Calculated properties

r²SCAN on HSE06 geometries run on corundum (Al2O3), Tc substitutional on Al (Tc_Al), charge +3, spin 1/2, about C1 symmetry, nucleus: Tc with 6 O at 1.76 to 1.97 Å, part of the defect and with the most spin (remark: not checked against measurements) finished: e²qQ/h of ⁹⁹Tc = -34.1 MHz